{"formula": "clean Ru(0001)", "case": "reaction [C4H9S]* + AlMe2(OiPr) → Me* + [C4H9S]AlMe(OiPr)* (AlMe2(OiPr) = isopropoxodimethylaluminium) at a full inhibitor layer of butanethiol (bound by BuSH → C4H9S* + ½ H2; 5.7 per nm²), less one molecule per cell,, 1.57 nm² periodic slab model", "xc": "rev-vdW-DF2//r2SCAN+rVV10", "remark": "not checked against measurements", "reaction energy from the separated reactants to the adsorbed products [eV]": -0.94}
{"formula": "the reaction PF* → F* + P* on Mo(110)", "xc": "r2SCAN+rVV10//rev-vdW-DF2", "remark": "not checked against measurements", "ΔE_rxn (species adsorbed separately) [eV]": -1.19}